Simulation summary

RPBE//rev-vdW-DF2 gives CH$_2$OH adsorbed on the (111) surface of Ir precovered with 2.5 Me-amd per nm² (1.61 nm² cell, Me-amd: N,N'-dimethylacetamidinate) (remark: the same calculation in rev-vdW-DF2 missed its lab check on clean surfaces; the clean surface's cell may differ in width) a change in adsorption energy from the clean surface (positive if weaker) of 0.28 eV.

harmonic transition-state theory on optB88-vdW//rev-vdW-DF2 gives the reaction AlH(CH3)2Cl* + RuCl3* → Ru(CH3)Cl3* + AlH(CH3)Cl* on Al/Ru-terminated RuAl(110) (remark: the same calculation in rev-vdW-DF2 missed its lab check on barriers; only an estimate, as no saddle converged) a log10 of the forward rate constant in s⁻¹ (200 °C, per site at unit coverages) of 9.7, a log10 of the forward rate constant in s⁻¹ (300 °C, per site at unit coverages) of 10.3, a log10 of the forward rate constant in s⁻¹ (400 °C, per site at unit coverages) of 10.7 and a log10 of the backward rate constant in s⁻¹ (300 °C, per site at unit coverages) of -0.1.

HSEsol predicts that the Mg$_{Al}$–Zr$_{Al}$ complex in wurtzite AlN (P6$_3$mc) (minimum-energy configuration at every charge state) (remark: not checked against measurements) has a lowest principal value of the elastic dipole (positive if it expands the crystal) (charge -1, Fermi level at the valence band top) of 4.4 eV, a middle principal value of the elastic dipole (positive if it expands the crystal) (charge -1, Fermi level at the valence band top) of 25.9 eV and a highest principal value of the elastic dipole (positive if it expands the crystal) (charge -1, Fermi level at the valence band top) of 27.5 eV.

TASK gives In on Si's site near the interface of amorphous SiO2 on amorphous InGaZnO4 (model 2) (3.0 Å into the amorphous SiO2 from interface 1, at a site bonded to 4 O) (remark: one site in one model; one charge is only metastable; involves a charge at which the stack's own anions bond to each other; the same calculation in HSE06 missed its lab check) a transition level above valence band of amorphous InGaZnO4 (+1/0) of -0.14 eV and a transition level above valence band of amorphous InGaZnO4 (+1/-1) of -0.10 eV.

DD-PBE0 on HSE06 geometries gives P at the C position complexed with vanadium at the Si position in 4H-SiC (4H polytype, charge 0, spin 1, on the quasi-cubic site of C and the quasi-cubic site of Si, about C3v symmetry, nucleus: V with 4 C at 1.99 to 2.47 Å and 1 P at 2.28 Å, part of the defect and with the most spin) (remark: transition-metal guests' couplings missed their lab check; the orbital term is left out, and may be large) an isotropic ⁵¹V hyperfine coupling a of -73.5 MHz and an axial ⁵¹V hyperfine coupling b (A∥ = a + 2b) of 38.9 MHz.

r2SCAN+rVV10 predicts that a surface Mo atom (bonded to H and 10 Mo, and to Si of the adsorbate; 0.1 Å above the adsorbate-free surface's top heavy atom; one of 2 alike) beside reacted SiH3(NEt2) (split into C4H11NSi (on Mo) and 2 × H (on Mo)) on pristine molybdenum (110) substrate (0.89 nm⁻² coverage) (remark: other products may be lower) has a bond length Mo-H of 1.91 Å, a shortest bond length Mo-Mo of 2.67 Å, a longest bond length Mo-Mo of 3.17 Å and a bond length Mo-Si (to the adsorbate) of 2.50 Å.

rev-vdW-DF2 gives CH$_2$CHCH* → CHCHCH* + H* on Rh(100) (remark: this method missed its lab check) an activation barrier from the adsorbed reactant of 0.26 eV.

r2SCAN+rVV10 on r2SCAN geometries predicts that the recoil ejection of GaCl3 from the surface of initially clean GaAs(110) with 8.9 Cl atoms added per nm² (T = 0 K, supercell area 1.35 nm², outward normal recoil of the whole GaCl$_3$ species, with its Ga atom 1.78 Å deeper than the topmost atom and 1 Ga–Cl bond to the surface) (remark: not checked against measurements) has a frozen-atom removal energy (to take neutral GaCl3 far away with every atom frozen) of 1.27 eV.

HSE06 predicts that Mn$_{Ti}$ in antiferrodistortive SrTiO$_3$ (charge -1, spin 2, about C1 symmetry, nucleus: O with 1 Ti at 1.93 Å, 1 Mn at 1.94 Å and 4 Sr at 2.71 to 2.79 Å, 1.94 Å from the atom with the most spin) (remark: some of the distortion may be the host's own) has a principal ¹⁷O hyperfine value (smallest in size) of -0.93 MHz, a principal ¹⁷O hyperfine value (middle in size) of -1.21 MHz, a principal ¹⁷O hyperfine value (largest in size) of 2.96 MHz and a core-polarization part of the isotropic ¹⁷O hyperfine coupling of 0.05 MHz.

PBEsol on HSE06 geometries gives Re on Si's site in α-quartz SiO2 (P3221) (charge +1, spin 1, about C2 symmetry, nucleus: O with 2 Si at 1.60 to 1.62 Å, 3.99 Å from the atom with the most spin, mean of 2 alike) an isotropic ¹⁷O hyperfine coupling a of -0.42 MHz, an axial ¹⁷O hyperfine coupling b (A∥ = a + 2b) of -0.39 MHz, a quadrupole coupling eQVzz/h of ¹⁷O of -5.13 MHz and a net spin on the atom (in its Voronoi cell) of 0.003 electrons.

r2SCAN+rVV10 predicts that Mg+Ta co-substituted Hf$_{0.5}$Zr$_{0.5}$O$_2$ with the tetragonal P42/nmc structure (cation-site fractions: 3.12% Mg, 6.25% Ta) (zero pressure, one Zr$_{15}$Hf$_{14}$Ta$_2$MgO$_{64}$ SQS) (remark: not checked against measurements; the tetragonal cell is distorted, and is tetragonal only on average) has a shortest edge of the pseudocubic cell of 5.064 Å, a middle edge of the pseudocubic cell of 5.065 Å and a longest edge of the pseudocubic cell of 5.191 Å.

LAK on r2SCAN geometries gives an O atom (bonded to 4 In at 2.10 to 2.64 Å) in amorphous indium gallium zinc oxide with an atomic ratio of In:Ga:Zn = 3:2:1 (defect-free, melt-quenched sample 8) (remark: such values missed their lab check; a learned potential made the glass) a quadrupole coupling C_Q of ¹⁷O of 2.73 MHz.

PBEsol on rescaled r2SCAN geometries gives a freestanding 1.14-nm-thick (111)-oriented thin film of cubic TaN (Fm$\bar{3}$m) (9-atomic-layer slab with two Ta-terminated surfaces) (remark: this method missed its lab check on elements' work functions) a work function of 5.01 eV.

rev-vdW-DF2 gives the band of the bend of OH bonded to two Al (mixed with the Mo-F stretch of F bonded to Mo; the 4th highest in wavenumber of 4 such; one mode per cell) at the reacting site after the step O-H* + MoF6 → O-MoF5* + HF on hydroxyl-terminated α-Al$_2$O$_3$(0001) (15.3 μ-OH/nm²) (1.4 nm² supercell) (remark: such values missed their lab check in r2SCAN+rVV10; the product may have lower forms; less sure, as it couples to atoms that were held) a harmonic wavenumber of 708 cm-1.

r2SCAN predicts that a Ga atom (bonded to 4 O; 2.77 Å from the defect) at an O vacancy (charge +2; the missing O was bonded to 3 In; nearest metals In at 2.2 Å, In at 2.4 Å, In at 2.7 Å, Ga at 2.8 Å and Zn at 3.3 Å) in amorphous indium gallium zinc oxide with an atomic ratio of In:Ga:Zn = 2:3:1 (remark: not checked against measurements; a learned potential made the glass; without the cell's charged background, about 0.2 eV higher per unit of positive charge; with the core hole its sign may differ) has an initial-state Ga 1s binding-energy shift (relative to its element's mean in the defect-free film) of -0.38 eV and an initial-state Ga 1s binding-energy shift (relative to the same atom without the defect) of 0.29 eV.

DD-PBE0 on HSE06 geometries gives Zn on La's site in hexagonal La2O3 (P-3m1) (charge +1, spin 1, about Cs symmetry, nucleus: La with 7 O at 2.34 to 2.77 Å, 2.76 Å from the atom with the most spin) (remark: a lower, rearranged state exists) a net spin on the atom (in its Voronoi cell) of -0.010 electrons.